compound	symmetry	measured	method	result
Hf5Tc2Ni3Sb5	C2	-	r²SCAN	density 10.50 g/cm³; energy above competing phases 12 meV/atom; cohesive energy 5.32 eV/atom; states at Fermi level 0.62 per eV per atom
Ca2IClF2	P4mm	-	vdW-DF3-opt2	density 3.84 g/cm³; energy above competing phases 20 meV/atom
epsilon-TiH2	-	density 3.9 g/cm³ (tetragonal)	GGA-PBEsol	density 3.97 g/cm³; states at Fermi level 0.32 per eV per atom
TiN3Cl3	Cm	-	r2SCAN+rVV10	density 2.46 g/cm³; energy above competing phases 336 meV/atom; cohesive energy 4.17 eV/atom
Y2PtAg	Fm-3m	-	GGA-PBEsol	density 9.26 g/cm³; states at Fermi level 0.67 per eV per atom
Sr4I5F3	P-62m	-	r²SCAN	density 4.86 g/cm³; energy above competing phases 99 meV/atom; cohesive energy 4.09 eV/atom
Pd2RuTa2	Immm	-	GGA-PBE	density 14.02 g/cm³; energy above competing phases 43 meV/atom; cohesive energy 6.45 eV/atom; states at Fermi level 0.78 per eV per atom
Mg3P2O8	R3	Mg3P2O8 (farringtonite, P21/c): density 2.76 g/cm³ (calculated X-ray density)	r²SCAN	density 2.55 g/cm³; cohesive energy 5.43 eV/atom
laurionite (PbOHCl)	-	density 6.24 g/cm³ (laurionite)	r²SCAN	density 6.12 g/cm³; energy above competing phases -28 meV/atom; cohesive energy 3.61 eV/atom
NaB3O5	Pnma	(Na2O)0.25(B2O3)0.75 (alloy, amorphous): density 2.266 g/cm³ (annealed glass, batch composition, Archimedes in kerosene)	r2SCAN+rVV10	density 1.90 g/cm³; cohesive energy 6.32 eV/atom
PdLi3Si	R3m	-	GGA-PBEsol	density 3.78 g/cm³; states at Fermi level 0.17 per eV per atom
BaHBr	P4/nmm	density 4.69 g/cm³ (PbFCl type)	r2SCAN+rVV10	density 4.85 g/cm³; energy above competing phases -50 meV/atom; cohesive energy 3.71 eV/atom
AlRbF4	P4/mbm	-	r²SCAN	density 3.81 g/cm³; energy above competing phases -19 meV/atom; cohesive energy 4.96 eV/atom
AlCuZr	Imma	-	r²SCAN	density 6.19 g/cm³; cohesive energy 4.85 eV/atom; states at Fermi level 0.51 per eV per atom
LaAgAl	I41md	-	GGA-PBE	density 5.86 g/cm³; energy above competing phases 67 meV/atom; cohesive energy 3.73 eV/atom; states at Fermi level 1.04 per eV per atom
PbSrO3	R3c	PbSrO3 (perovskite, Pnma): density 7.828 g/cm³ (from unit-cell volume)	r²SCAN	density 7.63 g/cm³; energy above competing phases 22 meV/atom; cohesive energy 4.54 eV/atom
LuCoSi	Pnma	-	r²SCAN	density 9.24 g/cm³; energy above competing phases -26 meV/atom; cohesive energy 5.29 eV/atom; states at Fermi level 0.58 per eV per atom
delta′-Al3Li	-	-	r²SCAN	density 2.28 g/cm³; energy above competing phases 13 meV/atom; cohesive energy 3.17 eV/atom; states at Fermi level 0.30 per eV per atom
MgBe2P2	P-3m1	-	r²SCAN	density 2.43 g/cm³; energy above competing phases -81 meV/atom; cohesive energy 3.79 eV/atom
TcSmPO	P4/nmm	-	r²SCAN	density 7.40 g/cm³; energy above competing phases 7 meV/atom; states at Fermi level 0.45 per eV per atom
HfPbO3	R3c	-	GGA-PBEsol	density 10.30 g/cm³
RbF	Pm-3m	RbF (Fm-3m): cohesive energy 3.7 eV per atom (from formation heats); RbF (rock salt, Fm-3m): density 3.843 g/cm³ (300 K, X-ray density)	r2SCAN+rVV10	density 4.64 g/cm³; cohesive energy 3.74 eV/atom
InTlCa	P63mc	-	r²SCAN	density 7.16 g/cm³; energy above competing phases 5 meV/atom; cohesive energy 2.67 eV/atom; states at Fermi level 0.16 per eV per atom
BiCa2TlTe4	Cmmm	-	r2SCAN+rVV10	density 6.25 g/cm³; cohesive energy 3.54 eV/atom